## hydrogen interstitial near the heterointerface of an amorphous Al2O3 film on amorphous In3GaZn2O8, 2.3 Å from interface 1 in a-Al2O3, bonded to 1 O for q = +1 and to 1 Ga + 1 In for q = -1
hybrid DFT (HSE06) results
remark: one site in one model
net spin moment (charge state +1): 0.00 μB
length of the H atom's shortest bond, to O (charge state +1): 0.956 Å
intrinsic atomic orbital (IAO) charge of the H atom (charge state +1): 0.39 e